{"formula": "cobalt", "sg": "P63/mmc", "case": "free-standing 0.43 nm diameter [10-10] nanowire, longitudinal transport at 300 K, 6 atoms per period", "xc": "RPBE on rescaled PBEsol geometries", "remark": "not checked against measurements; a lower magnetic state may have been missed", "ballistic conductance [G₀]": 2.57, "ballistic conductance per cross-sectional area [×10¹⁵ S/m²]": 1.30, "ratio to the bulk's ballistic conductance per area": 1.26, "ratio to the bulk's conductivity (at the same constant relaxation time)": 1.63, "share of the ballistic conductance in the majority spin channel [%]": 58}
{"formula": "scandium trialuminide", "sg": "Pm-3m", "case": "free-standing 1.16 nm diameter [110] nanowire, longitudinal transport at 300 K, one 36-atom Al27Sc9 unit per period", "xc": "PBEsol on rescaled r2SCAN geometries", "remark": "not checked against measurements", "ballistic conductance (Fermi level shifted by -0.2 eV) [G₀]": 6.07, "ballistic conductance (Fermi level shifted by -0.1 eV) [G₀]": 5.47, "ballistic conductance (Fermi level shifted by +0.1 eV) [G₀]": 4.63, "ballistic conductance (Fermi level shifted by +0.2 eV) [G₀]": 3.82}
{"formula": "Ag", "sg": "Fm-3m", "case": "free-standing 0.46 nm diameter [100] nanowire, 4 atoms per repeat, 300 K, current along the wire", "xc": "PBEsol + non-self-consistent spin-orbit coupling on rescaled r2SCAN geometries", "remark": "not checked against measurements", "ballistic conductance [G₀]": 3.00, "ballistic conductance per cross-sectional area [×10¹⁵ S/m²]": 1.42, "ratio to the bulk's ballistic conductance per area": 1.63, "ratio to the bulk's conductivity (at the same constant relaxation time)": 1.09}
{"formula": "cobalt disilicide", "sg": "Fm-3m", "case": "free-standing 0.6 nm diameter [100] nanowire, longitudinal transport at 300 K, one 12-atom Co4Si8 unit per period", "xc": "PBEsol on rescaled r2SCAN geometries", "remark": "not checked against measurements; partly reconstructed from the ideal cut", "ballistic conductance (Fermi level shifted by -0.2 eV) [G₀]": 1.95, "ballistic conductance (Fermi level shifted by -0.1 eV) [G₀]": 1.75, "ballistic conductance (Fermi level shifted by +0.1 eV) [G₀]": 0.949, "ballistic conductance (Fermi level shifted by +0.2 eV) [G₀]": 0.830}
{"formula": "WSi2", "sg": "I4/mmm", "case": "free-standing 0.8 nm diameter [100] nanowire, 12 atoms per repeat, as W4Si8, 300 K, current along the wire", "xc": "RPBE on rescaled r2SCAN geometries", "remark": "not checked against measurements", "ballistic conductance (Fermi level shifted by -0.2 eV) [G₀]": 4.53, "ballistic conductance (Fermi level shifted by -0.1 eV) [G₀]": 3.10, "ballistic conductance (Fermi level shifted by +0.1 eV) [G₀]": 3.86, "ballistic conductance (Fermi level shifted by +0.2 eV) [G₀]": 2.84}
{"formula": "tantalum", "sg": "Im-3m", "case": "free-standing 0.46 nm diameter [100] nanowire, longitudinal transport at 300 K, 3 atoms per period", "xc": "RPBE on rescaled r2SCAN geometries", "remark": "not checked against measurements; functionals differ widely on its moments", "ballistic conductance [G₀]": 2.45, "ballistic conductance per cross-sectional area [×10¹⁵ S/m²]": 1.14, "ratio to the bulk's ballistic conductance per area": 0.652, "ratio to the bulk's conductivity (at the same constant relaxation time)": 0.455}
{"formula": "tungsten", "sg": "Im-3m", "case": "free-standing 0.76 nm diameter [100] nanowire, longitudinal transport at 300 K, 9 atoms per period", "xc": "RPBE on rescaled r2SCAN geometries", "remark": "not checked against measurements", "ballistic conductance [G₀]": 12.8, "ballistic conductance per cross-sectional area [×10¹⁵ S/m²]": 2.15, "ratio to the bulk's ballistic conductance per area": 2.38, "ratio to the bulk's conductivity (at the same constant relaxation time)": 1.85}
{"formula": "IrAl", "sg": "Pm-3m", "case": "free-standing 1.21 nm diameter [110] nanowire, longitudinal transport at 300 K, one 36-atom Al18Ir18 unit per period", "xc": "PBEsol on rescaled r2SCAN geometries", "remark": "not checked against measurements; functionals differ widely on its moments", "ballistic conductance [G₀]": 11.1, "ballistic conductance per cross-sectional area [×10¹⁵ S/m²]": 0.755, "ratio to the bulk's ballistic conductance per area": 2.35, "ratio to the bulk's conductivity (at the same constant relaxation time)": 0.943}
{"formula": "PtAl", "sg": "P213", "case": "free-standing 1.5 nm diameter [110] nanowire, longitudinal transport at 300 K, one 84-atom Al42Pt42 unit per period", "xc": "RPBE on rescaled r2SCAN geometries", "remark": "not checked against measurements; functionals differ widely on its moments; the k-mesh may miscount a channel", "ballistic conductance [G₀]": 4.52, "ballistic conductance per cross-sectional area [×10¹⁵ S/m²]": 0.193, "ratio to the bulk's ballistic conductance per area": 0.853, "ratio to the bulk's conductivity (at the same constant relaxation time)": 0.374, "share of the ballistic conductance in the majority spin channel [%]": 51}
{"formula": "rhodium silicide", "sg": "Pnma", "case": "free-standing 0.47 nm diameter [010] nanowire, longitudinal transport at 300 K, one 4-atom Rh2Si2 unit per period", "xc": "PBEsol + non-self-consistent spin-orbit coupling on rescaled r2SCAN geometries", "remark": "not checked against measurements; very sensitive to the Fermi level", "ballistic conductance (Fermi level shifted by -0.2 eV) [G₀]": 1.00, "ballistic conductance (Fermi level shifted by -0.1 eV) [G₀]": 1.06, "ballistic conductance (Fermi level shifted by +0.1 eV) [G₀]": 3.48, "ballistic conductance (Fermi level shifted by +0.2 eV) [G₀]": 3.36}
{"formula": "molybdenum phosphide", "sg": "P-6m2", "case": "free-standing 0.44 nm diameter [10-10] nanowire, longitudinal transport at 300 K, one 6-atom Mo3P3 unit per period", "xc": "r²SCAN", "remark": "not checked against measurements; partly reconstructed from the ideal cut; magnetic here, unlike the bulk, perhaps spuriously; another spin state competes", "ballistic conductance (Fermi level shifted by -0.2 eV) [G₀]": 0.738, "ballistic conductance (Fermi level shifted by -0.1 eV) [G₀]": 0.989, "ballistic conductance (Fermi level shifted by +0.1 eV) [G₀]": 0.809, "ballistic conductance (Fermi level shifted by +0.2 eV) [G₀]": 0.705}
{"formula": "Mo", "sg": "Im-3m", "case": "free-standing 1.18 nm diameter [111] nanowire, 19 atoms per repeat, 300 K, current along the wire", "xc": "PBEsol on rescaled r2SCAN geometries", "remark": "not checked against measurements", "ballistic conductance (Fermi level shifted by -0.2 eV) [G₀]": 16.8, "ballistic conductance (Fermi level shifted by -0.1 eV) [G₀]": 17.7, "ballistic conductance (Fermi level shifted by +0.1 eV) [G₀]": 20.0, "ballistic conductance (Fermi level shifted by +0.2 eV) [G₀]": 24.8}
{"formula": "platinum silicide", "sg": "Pnma", "case": "free-standing 1.03 nm diameter [010] nanowire, longitudinal transport at 300 K, one 20-atom Pt10Si10 unit per period", "xc": "r²SCAN", "remark": "not checked against measurements", "ballistic conductance (Fermi level shifted by -0.2 eV) [G₀]": 5.06, "ballistic conductance (Fermi level shifted by -0.1 eV) [G₀]": 5.13, "ballistic conductance (Fermi level shifted by +0.1 eV) [G₀]": 5.84, "ballistic conductance (Fermi level shifted by +0.2 eV) [G₀]": 6.42}
{"formula": "niobium disilicide", "sg": "P6222", "case": "free-standing 0.65 nm diameter [0001] nanowire, longitudinal transport at 300 K, one 15-atom Nb5Si10 unit per period", "xc": "RPBE on rescaled r2SCAN geometries", "remark": "not checked against measurements; partly reconstructed from the ideal cut", "ballistic conductance (Fermi level shifted by -0.2 eV) [G₀]": 2.71, "ballistic conductance (Fermi level shifted by -0.1 eV) [G₀]": 2.96, "ballistic conductance (Fermi level shifted by +0.1 eV) [G₀]": 2.81, "ballistic conductance (Fermi level shifted by +0.2 eV) [G₀]": 2.16}
{"formula": "aluminum", "sg": "Fm-3m", "case": "free-standing 2.35 nm diameter [100] nanowire, longitudinal transport at 300 K, 109 atoms per period", "xc": "RPBE on rescaled r2SCAN geometries", "remark": "not checked against measurements; the k-mesh may miscount a channel", "ballistic conductance (Fermi level shifted by -0.2 eV) [G₀]": 64.4, "ballistic conductance (Fermi level shifted by -0.1 eV) [G₀]": 64.1, "ballistic conductance (Fermi level shifted by +0.1 eV) [G₀]": 61.8, "ballistic conductance (Fermi level shifted by +0.2 eV) [G₀]": 58.9}
{"formula": "titanium aluminide", "sg": "P4/mmm", "case": "free-standing 0.63 nm diameter [001] nanowire, indices of the four-atom cell, 8 atoms per repeat, as Al4Ti4, 300 K, current along the wire", "xc": "PBEsol on rescaled r2SCAN geometries", "remark": "not checked against measurements", "ballistic conductance (Fermi level shifted by -0.2 eV) [G₀]": 3.03, "ballistic conductance (Fermi level shifted by -0.1 eV) [G₀]": 2.30, "ballistic conductance (Fermi level shifted by +0.1 eV) [G₀]": 3.20, "ballistic conductance (Fermi level shifted by +0.2 eV) [G₀]": 3.94}
{"formula": "molybdenum disilicide", "sg": "I4/mmm", "case": "free-standing 0.63 nm diameter [001] nanowire, longitudinal transport at 300 K, one 18-atom Mo6Si12 unit per period", "xc": "PBEsol on rescaled r2SCAN geometries", "remark": "not checked against measurements", "ballistic conductance (Fermi level shifted by -0.2 eV) [G₀]": 3.60, "ballistic conductance (Fermi level shifted by -0.1 eV) [G₀]": 4.40, "ballistic conductance (Fermi level shifted by +0.1 eV) [G₀]": 3.00, "ballistic conductance (Fermi level shifted by +0.2 eV) [G₀]": 3.31}
{"formula": "platinum", "sg": "Fm-3m", "case": "free-standing 0.63 nm diameter [100] nanowire, longitudinal transport at 300 K, 8 atoms per period", "xc": "RPBE on rescaled PBEsol geometries", "remark": "not checked against measurements", "ballistic conductance (Fermi level shifted by -0.2 eV) [G₀]": 4.33, "ballistic conductance (Fermi level shifted by -0.1 eV) [G₀]": 4.39, "ballistic conductance (Fermi level shifted by +0.1 eV) [G₀]": 4.34, "ballistic conductance (Fermi level shifted by +0.2 eV) [G₀]": 4.85}
{"formula": "copper", "sg": "Fm-3m", "case": "free-standing 1.27 nm diameter [111] nanowire, longitudinal transport at 300 K, 69 atoms per period", "xc": "RPBE on rescaled r2SCAN geometries", "remark": "not checked against measurements", "ballistic conductance [G₀]": 11.3, "ballistic conductance per cross-sectional area [×10¹⁵ S/m²]": 0.650, "ratio to the bulk's ballistic conductance per area": 0.610, "ratio to the bulk's conductivity (at the same constant relaxation time)": 0.325}
{"formula": "copper dialuminide", "sg": "I4/mcm", "case": "free-standing 1 nm diameter [100] nanowire, longitudinal transport at 300 K, one 33-atom Al22Cu11 unit per period", "xc": "RPBE on rescaled r2SCAN geometries", "remark": "not checked against measurements; partly reconstructed from the ideal cut", "ballistic conductance (Fermi level shifted by -0.2 eV) [G₀]": 5.83, "ballistic conductance (Fermi level shifted by -0.1 eV) [G₀]": 5.78, "ballistic conductance (Fermi level shifted by +0.1 eV) [G₀]": 4.11, "ballistic conductance (Fermi level shifted by +0.2 eV) [G₀]": 3.92}
{"formula": "nickel monoaluminide", "sg": "Pm-3m", "case": "free-standing 0.94 nm diameter [110] nanowire, longitudinal transport at 300 K, one 24-atom Al12Ni12 unit per period", "xc": "r²SCAN", "remark": "not checked against measurements", "ballistic conductance (Fermi level shifted by -0.2 eV) [G₀]": 7.58, "ballistic conductance (Fermi level shifted by -0.1 eV) [G₀]": 7.16, "ballistic conductance (Fermi level shifted by +0.1 eV) [G₀]": 9.13, "ballistic conductance (Fermi level shifted by +0.2 eV) [G₀]": 7.99}
{"formula": "cobalt monosilicide", "sg": "P213", "case": "free-standing 0.98 nm diameter [111] nanowire, longitudinal transport at 300 K, one 54-atom Co27Si27 unit per period", "xc": "PBEsol on rescaled r2SCAN geometries", "remark": "not checked against measurements; partly reconstructed from the ideal cut; the k-mesh may miscount a channel", "ballistic conductance [G₀]": 1.34, "ballistic conductance per cross-sectional area [×10¹⁵ S/m²]": 0.138, "ratio to the bulk's ballistic conductance per area": 1.77, "ratio to the bulk's conductivity (at the same constant relaxation time)": 0.733, "share of the ballistic conductance in the majority spin channel [%]": 52}
{"formula": "TiSi", "sg": "Pnma", "case": "free-standing 0.42 nm diameter [100] nanowire, 6 atoms per repeat, as Ti3Si3, 300 K, current along the wire", "xc": "PBEsol on rescaled r2SCAN geometries", "remark": "not checked against measurements; partly reconstructed from the ideal cut", "ballistic conductance (Fermi level shifted by -0.2 eV) [G₀]": 0.916, "ballistic conductance (Fermi level shifted by -0.1 eV) [G₀]": 0.319, "ballistic conductance (Fermi level shifted by +0.1 eV) [G₀]": 0.370, "ballistic conductance (Fermi level shifted by +0.2 eV) [G₀]": 0.947}
{"formula": "gold", "sg": "Fm-3m", "case": "free-standing 1.04 nm diameter [110] nanowire, longitudinal transport at 300 K, 14 atoms per period", "xc": "RPBE on rescaled r2SCAN geometries", "remark": "not checked against measurements", "ballistic conductance (Fermi level shifted by -0.2 eV) [G₀]": 9.66, "ballistic conductance (Fermi level shifted by -0.1 eV) [G₀]": 10.8, "ballistic conductance (Fermi level shifted by +0.1 eV) [G₀]": 11.6, "ballistic conductance (Fermi level shifted by +0.2 eV) [G₀]": 12.0}
{"formula": "TiN", "sg": "Fm-3m", "case": "free-standing 0.63 nm diameter [111] nanowire, 24 atoms per repeat, as Ti12N12, 300 K, current along the wire", "xc": "r²SCAN", "remark": "not checked against measurements; magnetic here, unlike the bulk, perhaps spuriously", "ballistic conductance [G₀]": 2.48, "ballistic conductance per cross-sectional area [×10¹⁵ S/m²]": 0.620, "ratio to the bulk's ballistic conductance per area": 0.471, "ratio to the bulk's conductivity (at the same constant relaxation time)": 0.229, "share of the ballistic conductance in the majority spin channel [%]": 40}
{"formula": "tantalum phosphide", "sg": "I41md", "case": "free-standing 1.24 nm diameter [110] nanowire, longitudinal transport at 300 K, one 36-atom Ta18P18 unit per period", "xc": "PBEsol on rescaled r2SCAN geometries", "remark": "not checked against measurements; partly reconstructed from the ideal cut; the k-mesh may miscount a channel", "ballistic conductance (Fermi level shifted by -0.2 eV) [G₀]": 4.65, "ballistic conductance (Fermi level shifted by -0.1 eV) [G₀]": 4.54, "ballistic conductance (Fermi level shifted by +0.1 eV) [G₀]": 3.63, "ballistic conductance (Fermi level shifted by +0.2 eV) [G₀]": 3.80}
{"formula": "palladium silicide", "sg": "P-62m", "case": "free-standing 0.47 nm diameter [2-1-10] nanowire, longitudinal transport at 300 K, one 8-atom Pd5Si3 unit per period", "xc": "r²SCAN", "remark": "not checked against measurements; partly reconstructed from the ideal cut; magnetic here, unlike the bulk, perhaps spuriously; functionals differ widely on its moments; very sensitive to the Fermi level", "ballistic conductance (Fermi level shifted by -0.2 eV) [G₀]": 2.75, "ballistic conductance (Fermi level shifted by -0.1 eV) [G₀]": 1.69, "ballistic conductance (Fermi level shifted by +0.1 eV) [G₀]": 1.83, "ballistic conductance (Fermi level shifted by +0.2 eV) [G₀]": 1.72}
{"formula": "NbP", "sg": "I41md", "case": "free-standing 1.25 nm diameter [110] nanowire, 36 atoms per repeat, as Nb18P18, 300 K, current along the wire", "xc": "r²SCAN", "remark": "not checked against measurements; partly reconstructed from the ideal cut; magnetic here, unlike the bulk, perhaps spuriously; functionals differ widely on its moments; its moments gain little, and may vanish with more k-points; the k-mesh may miscount a channel", "ballistic conductance (Fermi level shifted by -0.2 eV) [G₀]": 3.74, "ballistic conductance (Fermi level shifted by -0.1 eV) [G₀]": 3.26, "ballistic conductance (Fermi level shifted by +0.1 eV) [G₀]": 2.64, "ballistic conductance (Fermi level shifted by +0.2 eV) [G₀]": 3.24}
{"formula": "ruthenium", "sg": "P63/mmc", "case": "free-standing 0.47 nm diameter [10-10] nanowire, longitudinal transport at 300 K, 6 atoms per period", "xc": "r²SCAN", "remark": "not checked against measurements; magnetic here, unlike the bulk, perhaps spuriously; another spin state competes; a lower magnetic state may have been missed", "ballistic conductance (Fermi level shifted by -0.2 eV) [G₀]": 2.14, "ballistic conductance (Fermi level shifted by -0.1 eV) [G₀]": 2.65, "ballistic conductance (Fermi level shifted by +0.1 eV) [G₀]": 2.02, "ballistic conductance (Fermi level shifted by +0.2 eV) [G₀]": 2.48}